Computed values

DFT-r2SCAN gives Zn-doped Σ11 (113)[1-10] symmetric tilt grain boundary in fcc Rh (0.84 nm² per solute atom) (remark: not checked against measurements) a solute segregation energy at the fracture surface, lowest-energy site of both surfaces, relative to a substitutional site in bulk Rh (negative means attraction to the surface) of -0.68 eV.